## In-Ga-Zn oxide (amorphous, 4:2:3 metal atomic ratio), O atom (bonded to 3 In and 1 Ga; 3.94 Å from the defect) at an O vacancy holding two H (charge 0; as two H on metals; the missing O was bonded to 4 In; nearest metals In at 2.1 Å, In at 2.2 Å, In at 2.6 Å, In at 2.6 Å and In at 3.3 Å)
r²SCAN results
remark: not checked against measurements; a learned potential made the glass; with the core hole its sign may differ
initial-state O 1s binding-energy shift (relative to its element's mean in the defect-free film): 0.44 eV
initial-state O 1s binding-energy shift (relative to the same atom without the defect): 0.22 eV

## amorphous indium-zinc oxide (1:5 In:Zn), O atom (bonded to 4 Zn; 2.68 Å from the defect) at an O vacancy holding two H (charge 0; as two H on metals; the missing O was bonded to 1 In and 3 Zn; nearest metals Zn at 2.0 Å, Zn at 2.1 Å, In at 2.4 Å, Zn at 2.6 Å and Zn at 2.6 Å)
r²SCAN results
remark: not checked against measurements; a learned potential made the glass; with the core hole its sign may differ
initial-state O 1s binding-energy shift (relative to its element's mean in the defect-free film): -0.37 eV
initial-state O 1s binding-energy shift (relative to the same atom without the defect): 0.03 eV

## In-Ga-Zn oxide (amorphous, 10:1:1 metal atomic ratio), O atom (neighbours Ga at 1.88 Å (which has 3 O), In at 2.10 Å (5 O), In at 2.14 Å (5 O); 2.59 Å from the defect) at an O vacancy holding one H (charge -1; as H on metal; the missing O was bonded to 3 In; nearest metals Ga at 1.6 Å, In at 2.1 Å, In at 2.1 Å, In at 2.2 Å and In at 3.9 Å)
r²SCAN results
remark: not checked against measurements; a learned potential made the glass; it may ionize in a larger cell; metals trap two of the electrons, and in HSE06 such forms are almost never as stable as charge +1; without the cell's charged background, about 0.2 eV higher per unit of positive charge; with the core hole its sign may differ
initial-state O 1s binding-energy shift (relative to its element's mean in the defect-free film): -0.23 eV
initial-state O 1s binding-energy shift (relative to the same atom without the defect): 0.27 eV

## In-Ga-Zn oxide (amorphous, 2:1:3 metal atomic ratio), O atom (bonded to 1 In, 1 Ga and 2 Zn; to 1 In, 1 Ga and 1 Zn without the defect; 2.15 Å from the defect) at an O vacancy (charge +2; the missing O was bonded to 1 In, 1 Ga and 2 Zn; nearest metals Zn at 1.8 Å, In at 2.1 Å, Zn at 2.5 Å, Ga at 2.7 Å and Zn at 3.1 Å)
r²SCAN results
remark: not checked against measurements; a learned potential made the glass; includes a lasting rearrangement of the glass; without the cell's charged background, about 0.2 eV higher per unit of positive charge; with the core hole its sign may differ
initial-state O 1s binding-energy shift (relative to its element's mean in the defect-free film): 0.10 eV
initial-state O 1s binding-energy shift (relative to the same atom without the defect): 0.78 eV

## amorphous indium-gallium oxide (1:2 In:Ga), O atom (bonded to 3 Ga; 2.39 Å from the defect) at an O vacancy holding one H (charge -1; as H on metal; the missing O was bonded to 2 In and 2 Ga; nearest metals Ga at 1.9 Å, Ga at 2.4 Å, In at 2.5 Å, In at 2.6 Å and In at 2.7 Å)
r²SCAN results
remark: not checked against measurements; a learned potential made the glass; metals trap two of the electrons, and in HSE06 such forms are almost never as stable as charge +1; without the cell's charged background, about 0.2 eV higher per unit of positive charge; with the core hole its sign may differ
initial-state O 1s binding-energy shift (relative to its element's mean in the defect-free film): 0.02 eV
initial-state O 1s binding-energy shift (relative to the same atom without the defect): -0.23 eV

## In-Ga-Zn oxide (amorphous, 5:1:6 metal atomic ratio), O atom (bonded to 1 Ga and 3 Zn; 3.49 Å from the defect) at interstitial H (charge +1; as a hydroxyl; nearest metals Zn at 2.5 Å, In at 2.6 Å, In at 2.7 Å, In at 3.1 Å and Ga at 3.2 Å)
r²SCAN results
remark: not checked against measurements; a learned potential made the glass; without the cell's charged background, about 0.2 eV higher per unit of positive charge; with the core hole its sign may differ
initial-state O 1s binding-energy shift (relative to its element's mean in the defect-free film): 0.07 eV
initial-state O 1s binding-energy shift (relative to the same atom without the defect): -0.08 eV

## In-Ga-Zn oxide (amorphous, 1:1:4 metal atomic ratio), O atom (bonded to 4 Zn; 3.38 Å from the defect) at interstitial H (charge +1; as a hydroxyl; nearest metals Zn at 2.3 Å, Zn at 2.5 Å, Zn at 2.5 Å, In at 2.6 Å and Ga at 2.7 Å)
r²SCAN results
remark: not checked against measurements; a learned potential made the glass; without the cell's charged background, about 0.2 eV higher per unit of positive charge; with the core hole its sign may differ
initial-state O 1s binding-energy shift (relative to its element's mean in the defect-free film): 0.30 eV
initial-state O 1s binding-energy shift (relative to the same atom without the defect): 0.00 eV

## amorphous InGaZnO4, O atom (bonded to 1 In and 2 Ga; 2.86 Å from the defect) at an O vacancy holding one H (charge -1; as H on metal; the missing O was bonded to 1 In and 2 Ga; nearest metals Ga at 1.5 Å, Zn at 1.6 Å, Zn at 2.3 Å, Ga at 2.5 Å and Ga at 3.0 Å)
r²SCAN results
remark: not checked against measurements; a learned potential made the glass; metals trap two of the electrons, and in HSE06 such forms are almost never as stable as charge +1; without the cell's charged background, about 0.2 eV higher per unit of positive charge; with the core hole its sign may differ
initial-state O 1s binding-energy shift (relative to its element's mean in the defect-free film): 0.40 eV
initial-state O 1s binding-energy shift (relative to the same atom without the defect): -0.03 eV

## amorphous indium-gallium oxide (3:1 In:Ga), O atom (bonded to 4 In; 2.67 Å from the defect) at interstitial H (charge +1; as a hydroxyl; nearest metals In at 2.5 Å, In at 2.6 Å, In at 2.8 Å, In at 2.9 Å and In at 2.9 Å)
r²SCAN results
remark: not checked against measurements; a learned potential made the glass; without the cell's charged background, about 0.2 eV higher per unit of positive charge; with the core hole its sign may differ
initial-state O 1s binding-energy shift (relative to its element's mean in the defect-free film): -0.02 eV
initial-state O 1s binding-energy shift (relative to the same atom without the defect): 0.11 eV

## amorphous gallium-zinc oxide (5:1 Ga:Zn), O atom (bonded to 3 Ga; 2.45 Å from the defect) at an O vacancy holding two H (charge 0; as two H on metals; the missing O was bonded to 2 Ga and 2 Zn; nearest metals Zn at 1.8 Å, Ga at 2.0 Å, Ga at 2.1 Å, Zn at 2.3 Å and Ga at 3.3 Å)
r²SCAN results
remark: not checked against measurements; a learned potential made the glass; with the core hole its sign may differ
initial-state O 1s binding-energy shift (relative to its element's mean in the defect-free film): 0.23 eV
initial-state O 1s binding-energy shift (relative to the same atom without the defect): -0.12 eV

## amorphous In-Ga-Zn oxide (In:Ga:Zn = 2:1:1), O atom (bonded to 2 In and 2 Zn; 2.76 Å from the defect) at interstitial H (charge -1; as a hydroxyl; nearest metals In at 2.6 Å, Zn at 2.6 Å, In at 2.6 Å, In at 2.6 Å and Zn at 2.7 Å)
r²SCAN results
remark: not checked against measurements; a learned potential made the glass; it may ionize in a larger cell; metals trap two of the electrons, and in HSE06 such forms are almost never as stable as charge +1; without the cell's charged background, about 0.2 eV higher per unit of positive charge; with the core hole its sign may differ
initial-state O 1s binding-energy shift (relative to its element's mean in the defect-free film): 0.55 eV
initial-state O 1s binding-energy shift (relative to the same atom without the defect): -0.12 eV

## amorphous indium-zinc oxide (1:3 In:Zn), O atom (bonded to 2 In and 2 Zn; 3.20 Å from the defect) at an O vacancy (charge 0; the missing O was bonded to 1 In and 3 Zn; nearest metals Zn at 1.7 Å, In at 1.9 Å, Zn at 2.1 Å, Zn at 2.4 Å and Zn at 3.2 Å)
r²SCAN results
remark: not checked against measurements; a learned potential made the glass; it may ionize in a larger cell; with the core hole its sign may differ
initial-state O 1s binding-energy shift (relative to its element's mean in the defect-free film): -0.28 eV
initial-state O 1s binding-energy shift (relative to the same atom without the defect): -0.14 eV

## In-Ga-Zn oxide (amorphous, 2:2:1 metal atomic ratio), O atom (neighbours In at 2.08 Å (which has 5 O), In at 2.08 Å (6 O), In at 2.11 Å (5 O); 2.6 Å from the defect) at interstitial H (charge -1; as H on metal; nearest metals In at 1.9 Å, In at 2.0 Å, Ga at 2.6 Å, Ga at 3.1 Å and In at 3.1 Å)
r²SCAN results
remark: not checked against measurements; a learned potential made the glass; usually not the lowest form at this charge; without the cell's charged background, about 0.2 eV higher per unit of positive charge; with the core hole its sign may differ
initial-state O 1s binding-energy shift (relative to its element's mean in the defect-free film): -0.34 eV
initial-state O 1s binding-energy shift (relative to the same atom without the defect): -0.48 eV

## amorphous gallium-zinc oxide (1:2 Ga:Zn), O atom (bonded to 1 Ga and 2 Zn; 3.19 Å from the defect) at an O vacancy (charge +2; the missing O was bonded to 1 Ga and 2 Zn; nearest metals Zn at 2.5 Å, Zn at 2.5 Å, Ga at 2.9 Å, Ga at 3.1 Å and Ga at 3.4 Å)
r²SCAN results
remark: not checked against measurements; a learned potential made the glass; includes a lasting rearrangement of the glass; without the cell's charged background, about 0.2 eV higher per unit of positive charge; with the core hole its sign may differ
initial-state O 1s binding-energy shift (relative to its element's mean in the defect-free film): -0.20 eV
initial-state O 1s binding-energy shift (relative to the same atom without the defect): 0.19 eV

## In-Ga-Zn oxide (amorphous, 2:1:2 metal atomic ratio), O atom (bonded to 2 In and 1 Ga; 3.51 Å from the defect) at interstitial H (charge +1; as a hydroxyl; nearest metals Ga at 2.3 Å, Ga at 2.5 Å, Zn at 2.7 Å, Ga at 3.3 Å and In at 3.3 Å)
r²SCAN results
remark: not checked against measurements; a learned potential made the glass; includes a lasting rearrangement of the glass; without the cell's charged background, about 0.2 eV higher per unit of positive charge; with the core hole its sign may differ
initial-state O 1s binding-energy shift (relative to its element's mean in the defect-free film): 0.03 eV
initial-state O 1s binding-energy shift (relative to the same atom without the defect): 0.10 eV

## In-Ga-Zn oxide (amorphous, 1:2:1 metal atomic ratio), O atom (bonded to 2 Ga and 1 Zn; 3.35 Å from the defect) at interstitial H (charge -1; as a hydroxyl; nearest metals Ga at 2.3 Å, Zn at 2.3 Å, In at 2.6 Å, Ga at 2.8 Å and Ga at 3.0 Å)
r²SCAN results
remark: not checked against measurements; a learned potential made the glass; it may ionize in a larger cell; metals trap two of the electrons, and in HSE06 such forms are almost never as stable as charge +1; without the cell's charged background, about 0.2 eV higher per unit of positive charge; with the core hole its sign may differ
initial-state O 1s binding-energy shift (relative to its element's mean in the defect-free film): 0.10 eV
initial-state O 1s binding-energy shift (relative to the same atom without the defect): -0.03 eV

## amorphous gallium-zinc oxide (1:1 Ga:Zn), O atom (bonded to 2 Ga and 1 Zn; to 1 Ga and 2 Zn without the defect; 1.95 Å from the defect) at an O vacancy holding two H (charge +2; as one H on metal and a hydroxyl; the missing O was bonded to 2 Ga and 1 Zn; nearest metals Ga at 1.7 Å, Ga at 2.1 Å, Zn at 2.2 Å, Zn at 3.3 Å and Zn at 3.5 Å)
r²SCAN results
remark: not checked against measurements; a learned potential made the glass; without the cell's charged background, about 0.2 eV higher per unit of positive charge; with the core hole its sign may differ
initial-state O 1s binding-energy shift (relative to its element's mean in the defect-free film): 0.05 eV
initial-state O 1s binding-energy shift (relative to the same atom without the defect): 0.83 eV

## amorphous indium-zinc oxide (2:1 In:Zn), O atom (bonded to 3 In; 3.95 Å from the defect) at interstitial H (charge -1; as H on metal; nearest metals Zn at 1.6 Å, Zn at 1.7 Å, In at 3.0 Å, Zn at 3.3 Å and In at 3.4 Å)
r²SCAN results
remark: not checked against measurements; a learned potential made the glass; usually not the lowest form at this charge; without the cell's charged background, about 0.2 eV higher per unit of positive charge; with the core hole its sign may differ
initial-state O 1s binding-energy shift (relative to its element's mean in the defect-free film): -0.15 eV
initial-state O 1s binding-energy shift (relative to the same atom without the defect): -0.04 eV

## amorphous indium-zinc oxide (5:1 In:Zn), O atom (of a hydroxyl; neighbours In at 2.26 Å (which has 6 O), In at 2.32 Å (5 O), In at 2.41 Å (6 O); H at 0.990 Å; 0.99 Å from the defect) at interstitial H (charge +1; as a hydroxyl; nearest metals In at 2.6 Å, In at 2.7 Å, In at 2.9 Å, In at 3.0 Å and In at 3.2 Å)
r²SCAN results
remark: not checked against measurements; a learned potential made the glass; without the cell's charged background, about 0.2 eV higher per unit of positive charge; with the core hole its sign may differ
initial-state O 1s binding-energy shift (relative to its element's mean in the defect-free film): 0.99 eV
initial-state O 1s binding-energy shift (relative to the same atom without the defect): 1.50 eV

## In-Ga-Zn oxide (amorphous, 4:1:1 metal atomic ratio), O atom (neighbours Ga at 1.94 Å (which has 4 O), Ga at 1.98 Å (3 O), In at 2.23 Å (6 O), In at 2.41 Å (5 O); 1.71 Å from the defect) at an O vacancy (charge 0; the missing O was bonded to 1 In and 2 Ga; nearest metals Ga at 1.4 Å, In at 1.9 Å, Ga at 2.0 Å, In at 3.5 Å and In at 3.6 Å)
r²SCAN results
remark: not checked against measurements; a learned potential made the glass; with the core hole its sign may differ
initial-state O 1s binding-energy shift (relative to its element's mean in the defect-free film): 1.01 eV
initial-state O 1s binding-energy shift (relative to the same atom without the defect): 0.81 eV

## amorphous indium-gallium oxide (1:1 In:Ga), O atom (of a hydroxyl; neighbours In at 2.17 Å (which has 5 O), In at 2.34 Å (6 O), In at 2.59 Å (7 O); H at 0.980 Å; 0.98 Å from the defect) at interstitial H (charge +1; as a hydroxyl; nearest metals In at 2.7 Å, In at 2.7 Å, In at 2.9 Å, Ga at 2.9 Å and In at 3.0 Å)
r²SCAN results
remark: not checked against measurements; a learned potential made the glass; without the cell's charged background, about 0.2 eV higher per unit of positive charge; with the core hole its sign may differ
initial-state O 1s binding-energy shift (relative to its element's mean in the defect-free film): 0.64 eV
initial-state O 1s binding-energy shift (relative to the same atom without the defect): 1.32 eV

## In-Ga-Zn oxide (amorphous, 1:3:2 metal atomic ratio), O atom (neighbours Ga at 1.88 Å (which has 5 O), In at 2.10 Å (5 O), In at 2.18 Å (6 O)), defect-free, quenched sample 3
r²SCAN results
remark: not checked against measurements; a learned potential made the glass
initial-state O 1s binding-energy shift (relative to its element's mean in the defect-free film): -0.02 eV

## amorphous indium-zinc oxide (1:1 In:Zn), O atom (bonded to 4 Zn; to 1 In and 3 Zn without the defect; 2.85 Å from the defect) at interstitial H (charge -1; as a hydroxyl; nearest metals Zn at 2.4 Å, Zn at 2.6 Å, Zn at 2.7 Å, Zn at 2.7 Å and Zn at 2.9 Å)
r²SCAN results
remark: not checked against measurements; a learned potential made the glass; it may ionize in a larger cell; metals trap two of the electrons, and in HSE06 such forms are almost never as stable as charge +1; includes a lasting rearrangement of the glass; without the cell's charged background, about 0.2 eV higher per unit of positive charge; with the core hole its sign may differ
initial-state O 1s binding-energy shift (relative to its element's mean in the defect-free film): -0.03 eV
initial-state O 1s binding-energy shift (relative to the same atom without the defect): -0.10 eV

## amorphous indium-gallium oxide (2:1 In:Ga), O atom (of a hydroxyl; neighbours In at 2.19 Å (which has 6 O), In at 2.23 Å (6 O), In at 2.40 Å (5 O); H at 0.980 Å; 0.98 Å from the defect) at interstitial H (charge +1; as a hydroxyl; nearest metals In at 2.6 Å, In at 2.6 Å, In at 2.9 Å, In at 3.2 Å and Ga at 3.4 Å)
r²SCAN results
remark: not checked against measurements; a learned potential made the glass; without the cell's charged background, about 0.2 eV higher per unit of positive charge; with the core hole its sign may differ
initial-state O 1s binding-energy shift (relative to its element's mean in the defect-free film): 1.01 eV
initial-state O 1s binding-energy shift (relative to the same atom without the defect): 1.23 eV

## In-Ga-Zn oxide (amorphous, 1:4:1 metal atomic ratio), O atom (bonded to 3 Ga; 3.16 Å from the defect) at an O vacancy holding two H (charge 0; as two H on metals; the missing O was bonded to 1 In and 2 Ga; nearest metals Ga at 2.1 Å, Ga at 2.4 Å, In at 2.5 Å, Ga at 2.9 Å and Ga at 3.3 Å)
r²SCAN results
remark: not checked against measurements; a learned potential made the glass; with the core hole its sign may differ
initial-state O 1s binding-energy shift (relative to its element's mean in the defect-free film): -0.30 eV
initial-state O 1s binding-energy shift (relative to the same atom without the defect): 0.05 eV

## In-Ga-Zn oxide (amorphous, 3:1:2 metal atomic ratio), O atom (bonded to 1 In, 1 Ga and 1 Zn; 3.17 Å from the defect) at an O vacancy (charge +2; the missing O was bonded to 3 In and 1 Zn; nearest metals In at 2.4 Å, In at 2.5 Å, In at 2.6 Å, Zn at 2.8 Å and In at 3.5 Å)
r²SCAN results
remark: not checked against measurements; a learned potential made the glass; without the cell's charged background, about 0.2 eV higher per unit of positive charge; with the core hole its sign may differ
initial-state O 1s binding-energy shift (relative to its element's mean in the defect-free film): 0.17 eV
initial-state O 1s binding-energy shift (relative to the same atom without the defect): 0.16 eV

## In-Ga-Zn oxide (amorphous, 5:1:3 metal atomic ratio), O atom (bonded to 2 In and 2 Zn; 3.23 Å from the defect) at an O vacancy holding one H (charge +1; as H on metal; the missing O was bonded to 2 In and 1 Zn; nearest metals In at 2.1 Å, In at 2.1 Å, Zn at 2.2 Å, In at 3.2 Å and Zn at 3.2 Å)
r²SCAN results
remark: not checked against measurements; a learned potential made the glass; without the cell's charged background, about 0.2 eV higher per unit of positive charge; with the core hole its sign may differ
initial-state O 1s binding-energy shift (relative to its element's mean in the defect-free film): -0.42 eV
initial-state O 1s binding-energy shift (relative to the same atom without the defect): -0.01 eV

## In-Ga-Zn oxide (amorphous, 1:3:6 metal atomic ratio), O atom (bonded to 1 Ga and 2 Zn; 1.92 Å from the defect) at an O vacancy (charge +2; the missing O was bonded to 1 Ga and 3 Zn; nearest metals Zn at 2.1 Å, Zn at 2.4 Å, Ga at 2.5 Å, Ga at 2.9 Å and Zn at 3.2 Å)
r²SCAN results
remark: not checked against measurements; a learned potential made the glass; the structure isn't a minimum in HSE06; includes a lasting rearrangement of the glass; without the cell's charged background, about 0.2 eV higher per unit of positive charge; with the core hole its sign may differ
initial-state O 1s binding-energy shift (relative to its element's mean in the defect-free film): -0.36 eV
initial-state O 1s binding-energy shift (relative to the same atom without the defect): -0.15 eV

## amorphous Ga2O3, O atom (of a hydroxyl; neighbours Ga at 1.85 Å (which has 4 O), Ga at 1.94 Å (5 O); H at 0.969 Å; 0.97 Å from the defect) at interstitial H (charge -1; as a hydroxyl; nearest metals Ga at 2.4 Å, Ga at 2.4 Å, Ga at 2.8 Å, Ga at 3.0 Å and Ga at 3.3 Å)
r²SCAN results
remark: not checked against measurements; a learned potential made the glass; metals trap two of the electrons, and in HSE06 such forms are almost never as stable as charge +1; includes a lasting rearrangement of the glass; without the cell's charged background, about 0.2 eV higher per unit of positive charge; with the core hole its sign may differ
initial-state O 1s binding-energy shift (relative to its element's mean in the defect-free film): 0.67 eV
initial-state O 1s binding-energy shift (relative to the same atom without the defect): 0.30 eV